We ran r²SCAN on tetragonal Pb3ZrTi2O9 (lead zirconium titanium oxide) (space group P4/mmm) and found that its hole conductivity effective mass (directional harmonic mean) is 0.453 m_e. When monoclinic LuScTaNbO8 (space group P2) ((010)-plane biaxial strain: +4.5%) is calculated with PBEsol, the hole conductivity effective mass (directional harmonic mean) is 1.880 m_e, the strain energy E_s is 44.63 meV atom⁻¹ and the ⟨σ_∥⟩ (tension positive) is 13.08 GPa. When chalcopyrite ZnSnP2 is calculated with PBE, the hole conductivity effective mass (directional harmonic mean) is 0.155 m_e. When monoclinic Sr3Si2Sb4 (space group C2/c) is calculated with LDA, the hole conductivity effective mass (directional harmonic mean) is 0.282 m_e. We ran LDA on rhombohedral Al7P2As5 (space group R3m) (+1% equibiaxial strain in (0001), other strain components zero) and found that its hole conductivity effective mass (directional harmonic mean) is 0.246 m_e. When hexagonal In2SeS (space group P-6m2) is calculated with PBE+D3(BJ), the hole conductivity effective mass (directional harmonic mean) is 0.181 m_e, the G_VRH is 15.49 GPa, the Hill Young's modulus E_H is 39.56 GPa, the elastic constant C11 is 69.19 GPa and the elastic constant C12 is 23.34 GPa. We ran PBEsol on orthorhombic SiGe3O8 (space group Immm) (1.5 GPa) and found that its hole conductivity effective mass (directional harmonic mean) is 1.265 m_e. We ran PBE+D3(BJ) on rhombohedral AlB5N6 (space group R32) ((0001)-plane biaxial strain: +2%) and found that its hole conductivity effective mass (directional harmonic mean) is 1.028 m_e, its strain energy E_s is 22.34 meV atom⁻¹ and its ⟨σ_∥⟩ (tension positive) is 18.02 GPa. When corundum-type In2O3 (space group R-3c) (+4.5% shear strain between [1-100] and [0001]) is calculated with PBEsol (remark: doubtful: two programs disagree under PBEsol), the hole conductivity effective mass (directional harmonic mean) is 1.552 m_e. We ran rSCAN on monoclinic Sn3GeO8 (space group P2) (+2% strain along the [010] axis, no transverse cell relaxation) (remark: doubtful) and found that its hole conductivity effective mass (directional harmonic mean) is 2.616 m_e. When a two-dimensional (2D) nanosheet of SnPtS2Se2 is calculated with r²SCAN, the hole conductivity effective mass (directional harmonic mean) is 0.415 m_e. We ran GFN1-xTB (tight binding) on monoclinic HfTi3O8 (hafnium titanium oxide) (space group C2/m) (sheared by +2.25% between the [100] and [010] axes) and found that its hole conductivity effective mass (directional harmonic mean) is 0.833 m_e, its strain energy E_s is 1.430 meV atom⁻¹ and its shearing stress is 2.104 GPa. When monoclinic GaAl5P6 (gallium aluminum phosphide) (space group Cm) is calculated with GLLB-SC, the hole conductivity effective mass (directional harmonic mean) is 0.364 m_e. When hexagonal HfSiC2 (space group P63mc) is calculated with LDA, the hole conductivity effective mass (directional harmonic mean) is 1.044 m_e. We ran PBEsol on CuBiO2 (space group Immm) (-2.25% biaxial strain in the (010) plane, other dimensions held) and found that its hole conductivity effective mass (directional harmonic mean) is 1.246 m_e, its strain energy E_s is 11.85 meV atom⁻¹ and its ⟨σ_∥⟩ (tension positive) is -5.065 GPa. We ran PBE on Pb2HfTiO6 (space group I4/m) (remark: doubtful) and found that its hole conductivity effective mass (directional harmonic mean) is 0.663 m_e.